Calculations on HgCdMgSe3 (Cm) with LDA yield a theoretical band gap of 0.44 eV.
With PET-OMat-S (machine-learned potential), we obtain for lithium metastannate (Cmmm) a volume of 10.7 Å³ per atom.
With PBEsol, we obtain for ordered Sc0.5In0.5N (Pmmn) a transverse speed of sound in a polycrystal of 4.168 km/s and an elastic Debye temperature of 604.5 K.
Calculations on Zr2Ge (P4/nmm) with LDA yield a bulk modulus of 132 GPa.
With LDA, we obtain for PdHfGe (P-6m2) a theoretical band gap of 0.00 eV.
Calculations on MoPt2-type Pt2V ((001) in-plane biaxial strain of +2%) with r2SCAN yield a theoretical band gap of 0.00 eV.
Calculations on Cu2ZnSiO4 (C2/m) with SevenNet-l3i5 (machine-learned potential) yield a volume of 10.8 Å³ per atom.
Calculations on AlInCdSe3Te (P1) (+1.2% uniaxial deformation along [100]) with PBEsol yield a volume of 28.2 Å³ per atom.
With PBEsol+D3(BJ), we obtain for Ga3InN2As2 (R3m) (remark: doubtful: it includes the strain energy of another functional's geometry) an energy of formation of 0.03 eV per atom.
With PBEsol, we obtain for ZrHfCa2As4 (P2/m) (fixed Ca2HfZrP4 cell) (remark: without LO-TO splitting) a top optical phonon of 282 cm⁻¹.
With SCAN+rVV10, we obtain for Mg2Sb2O7 (C2/m) a mean electron mass of 0.36 electron masses.
With MACE-MPA-0 (machine-learned potential), we obtain for W3NbSi8 (Pmmm) a volume of 13.7 Å³ per atom.
With LDA, we obtain for Sn2Mg2Se3Te (Cm) a volume of 24.5 Å³ per atom.
With PBEsol, we obtain for lithium aluminum diselenide (P-3m1) a mean electron mass of 0.35 electron masses.
With HSE12, we obtain for BaSrI4 (R-3m) a highest zone-centre vibration of the computed cell of 93.57 cm⁻¹.
With BLYP, we obtain for Ga2CuHf (P4/mmm) an energy of formation of -0.24 eV per atom.
With r²SCAN+D3(BJ), we obtain for ordered AlP0.6Sb0.4 (R3m) ((10-10) in-plane biaxial strain of -4.5%, no out-of-plane cell relaxation) an energy relative to the unstrained cell of 59.03 meV/atom and a mean in-plane stress, positive in tension of -9.561 GPa.
With HISS, we obtain for HfTaSi (Fmmm) a volume of 17.0 Å³ per atom.
Calculations on Sn2Li2AgCsS4 (Cm) with MACE-MPA-0 (machine-learned potential) yield a bulk modulus of 8 GPa.
Calculations on Pd2TiMg (Fm-3m) with BEEF-vdW yield a density of states within about 0.2 eV of the Fermi level of 0.927 states/eV per atom, a mean Fermi velocity of 3.532 10⁵ m/s, a shear modulus (Hill average) of 37.45 GPa, a Young's modulus (Hill average) of 101.5 GPa, an elastic constant C11 of 145.3 GPa and an elastic constant C12 of 103.3 GPa.
With HSE06, we obtain for Ga2In2BNP4 (Cm) an energy of formation of -0.17 eV per atom.
Calculations on ZnAu2CaSr (Imm2) ([001] axis strained by +2%, remaining dimensions unchanged) with r²SCAN-L yield a density of states within about 0.2 eV of the Fermi level of 0.456 states/eV per atom.
Calculations on In4K (I4/mmm) with PBEsol (remark: without LO-TO splitting) yield a top optical phonon of 163 cm⁻¹.
With HSE06, we obtain for YCa2S3 (P-3m1) (+3% uniaxial deformation along [0001]) a density of states within about 0.2 eV of the Fermi level of 0.197 states/eV per atom, an energy relative to the unstrained cell of 6.199 meV/atom and a uniaxial stress, positive in tension of 3.021 GPa.